compound  space group  functional  result
La1 Rh2 Ru1 Si2  Imma  LDA  calculated bandgap energy 0.0 eV
Zn2InPS2  Imm2  r2SCAN+rVV10  ΔH$_f$ -0.7 eV atom⁻¹